GGA-PBEsol gives the HfWSi(100) surface in Pnma, #62 (6.9 Å film) a surface energy σ of 3.4 J m-2.
rMS-RPBEl gives the LiCdInSe₃(010) surface in Cm, #8 (10.5 Å film) (remark: doubtful: it includes the strain energy of another functional's geometry) a surface energy σ of 0.2 J m-2.